First-principles data

At the PET-OMat-S (machine-learned potential) level, the Co-Ni compound Co5Ni4 (I4/mmm) (remark: without LO-TO splitting) shows a highest phonon wavenumber at q = 0 (without LO–TO splitting) of 265 cm^-1.

At the PET-OMAD-S (machine-learned potential) level, VLiNO (Pmmn) (remark: without LO-TO splitting) shows a highest phonon wavenumber at q = 0 (without LO–TO splitting) of 665 cm^-1.

At the SevenNet-0 (machine-learned potential) level, the yttrium cobalt aluminum silicide Y3CoAl3Si2 (P-62m) (remark: without LO-TO splitting) shows a highest phonon wavenumber at q = 0 (without LO–TO splitting) of 275 cm^-1.

At the SevenNet-0 (machine-learned potential) level, the magnesium mercury cadmium telluride Mg2HgCdTe4 (P3m1) (remark: without LO-TO splitting) shows a highest phonon wavenumber at q = 0 (without LO–TO splitting) of 245 cm^-1.

According to PET-OMat-S (machine-learned potential), the Hf-Mn-Zn compound Hf3Mn5Zn2 (Amm2) (remark: without LO-TO splitting) has a highest phonon wavenumber at q = 0 (without LO–TO splitting) of 246 cm^-1.

According to GAM, Au2Sr2PAs (P-6m2) (remark: without LO-TO splitting) has a highest phonon wavenumber at q = 0 (without LO–TO splitting) of 151 cm^-1.

At the PET-OMat-S (machine-learned potential) level, the La-Ni-Mn-Ga compound La2Ni3MnGa4 (P-4m2) (remark: without LO-TO splitting) shows a highest phonon wavenumber at q = 0 (without LO–TO splitting) of 232 cm^-1.

According to SevenNet-l3i5 (machine-learned potential), Ca2In3MnS8 (R-3m) (remark: without LO-TO splitting) has a highest phonon wavenumber at q = 0 (without LO–TO splitting) of 345 cm^-1.